First-principles data

Task: estimate the DFT-PBEsol result for Bi₄Te₂Se in R3̄m, No. 166.
Answer: elastic constant C44 32.12 GPa, Poisson's ratio (Hill average) 0.267, longitudinal speed of sound in a polycrystal 2.891 km/s, transverse speed of sound in a polycrystal 1.630 km/s and elastic Debye temperature 169.6 K

Q: What does DFT-HSE06 give for cesium chromium trichloride in C2/m, No. 12 (remark: not the ground state)?
A: The magnetic moment is 0.80 μB per atom.

Q: What does SevenNet-0 (machine-learned potential) give for a (100)-oriented surface of β-InGaO₃ (19.0 Å film)?
A: The surface energy is 0.37 J/m².

Q: What does DFT-r2SCAN give for A15 Nb₃Si in Pm3̄n, No. 223?
A: The shear modulus (Hill average) is 74.20 GPa, the Young's modulus (Hill average) is 196.9 GPa, the elastic constant C11 is 320.8 GPa, the elastic constant C12 is 123.9 GPa, the elastic constant C44 is 61.33 GPa and the Poisson's ratio (Hill average) is 0.327.

Q: What does DFT-PBE give for Pb₆C₄SnGe in C2, No. 5?
A: The mean distance from Ge to its 4 nearest neighbours is 2.724 Å and the mean distance from Sn to its 4 nearest neighbours is 2.814 Å.

Task: estimate the PW91 result for the (11-20) surface of GaAlNAs in P3m1 (5.4 Å film) (remark: doubtful: it includes the strain energy of another functional's geometry).
Answer: surface energy 0.43 J/m²

Task: estimate the DFT-PBEsol result for a Fe atom occupying a Mo lattice site (3-fold site) in Hf₂Mo₂C₃ in R3m, No. 160 (1 in 8).
Answer: substitution energy 0.55 eV

Q: What does DFT-PBE give for a neutral Na antisite on the Rb site in RbNaH₂O₂ in Pm, No. 6 (48-atom cell, from the pure elements)?
A: The formation energy is 0.09 eV.

Q: What does DFT (LDA) give for Cs₂Zn₂B₂As₃PO₁₆ in P1, No. 1?
A: The volume is 14.4 Å³ per atom.

Task: estimate the DFT-PBEsol result for Sc₃InAlN₅ in Imm2, No. 44.
Answer: volume 10.9 Å³ per atom

Task: estimate the DFT-PBE result for the (110) surface of SrPdPtAs2 in P4/nmm (8.9 Å film) (remark: doubtful: it includes the strain energy of another functional's geometry).
Answer: surface energy 0.66 J/m²

Q: What does DFT-PBE give for a P atom occupying a N lattice site in NiN₂O₆ in Pa3̄, No. 205 (1 in 8)?
A: The lattice constant a is 7.590 Å, the mean distance from the doped site to its 3 nearest neighbours is 1.486 Å and the change in volume per atom is 3.590 %.

Q: What does DFT (LDA) give for Ca₃Ag₃As₂P in P6̄2m, No. 189 (remark: doubtful)?
A: The elastic constant C44 is 50.02 GPa, the Poisson's ratio (Hill average) is 0.252, the longitudinal speed of sound in a polycrystal is 4.930 km/s, the transverse speed of sound in a polycrystal is 2.837 km/s and the elastic Debye temperature is 348.3 K.

Task: estimate the WC result for Pt₂Ga₃ in P3̄m1, No. 164.
Answer: density of states within about 0.2 eV of the Fermi level 0.225 states/eV per atom

Q: What does PBE+D3(BJ) give for a free-standing 2D crystal of SnSSe in Cm, No. 8 (1 layer)?
A: The cleavage energy is 0.34 J/m².

Task: estimate the DFT-PBEsol result for a (100)-oriented surface of Co₂NiCu in I4/mmm, No. 139 (3.4 Å film).
Answer: work function 4.80 eV

Q: What does DFT-PBEsol give for molybdenum phosphide in P6₃/mmc, No. 194?
A: The lattice constant a is 3.202 Å and the lattice constant c is 12.73 Å.

Q: What does PBE+D3(BJ) give for a sheet of MoSTe in P-3m1 (2 layers)?
A: The ionization energy is 5.89 eV.

When Rh (Fm-3m) is measured, the work function is 4.7 eV.
Task: estimate the DFT-PBE result for a (0001)-oriented surface of hcp rhodium metal (8.8 Å film).
Answer: work function 5.22 eV

Task: estimate the DFT-PBE result for InAlPSb in R3m, No. 160.
Answer: formation energy -0.15 eV per atom

Measurements on WSi2 (I4/mmm) find a work function of 4.7 eV (approximate mid-value of reported values).
Q: What does DFT-PBE give for the (100) surface of tetragonal WSi2 in I4/mmm (6.5 Å film)?
A: The work function is 4.94 eV.

Task: estimate the PET-OMat-S (machine-learned potential) result for the (100) surface of ScNbSi2 in Pmn21 (3.7 Å film).
Answer: surface energy 1.70 J/m²

Q: What does DFT-PBEsol give for a (112̄0)-oriented surface of HfSiC₂ in P3m1, No. 156 (5.0 Å film)?
A: The mean distance to the nearest neighbour is 1.938 Å, the distance between the film's outermost nuclei is 3.688 Å and the shortest distance between two atoms is 1.790 Å.

Q: What does PET-MAD-S 1.6 (machine-learned potential) give for ScInN₂ in I4₁/amd, No. 141?
A: The bulk modulus is 194 GPa.

Task: estimate the DFT-PBEsol result for a (100)-oriented surface of Be₃Ni in I4/mmm, No. 139 (7.8 Å film).
Answer: surface energy 2.54 J/m²

Task: estimate the DFT-PBEsol result for a Sn atom occupying an In lattice site in CuPt-type InAlP₂ (1 in 7).
Answer: lattice constant a 3.994 Å, lattice constant c 19.82 Å, mean distance from the doped site to its 4 nearest neighbours 2.529 Å and change in volume per atom 0.043 %

Task: estimate the DFT-r2SCAN result for a free-standing 2D crystal of tungsten trisulfide in P4/ncc, No. 130 (2 layers).
Answer: ionization energy 5.97 eV

Task: estimate the DFT-PBE result for ZrTaCN in R3m, No. 160.
Answer: density of states within about 0.2 eV of the Fermi level 0.305 states/eV per atom and mean Fermi velocity 7.395 10⁵ m/s

Task: estimate the DFT-PBE result for the (100) surface of Au3In in Pmmn (9.4 Å film) (remark: doubtful: it includes the strain energy of another functional's geometry).
Answer: surface energy 0.43 J/m²

Task: estimate the DFT-PBEsol result for a (001)-oriented surface of Co₂Ni₃ in Immm, No. 71 (12.2 Å film).
Answer: work function 4.52 eV

Task: estimate the DFT-PBEsol result for a (010)-oriented surface of Sc₂AlInN₄ in Cm, No. 8 (6.3 Å film).
Answer: electron affinity 3.24 eV

Task: estimate the DFT-PBEsol result for the (110) surface of zinc-blende CdTe in F-43m (6.9 Å film).
Answer: mean distance to the nearest neighbour 2.761 Å, distance between the film's outermost nuclei 4.957 Å and shortest distance between two atoms 2.748 Å